rhombohedral Rb3Tl3PtO8 (R-3m) was studied in HSE, where its calculated least direct gap equals 2.26 eV, its calculated band gap with spin-orbit coupling equals 2.02 eV and its calculated least direct gap with spin-orbit coupling equals 2.14 eV.
Within r²SCAN, BaAg8Al4 (I4/mmm) is found to have a states at the Fermi level of 0.33 per eV per atom.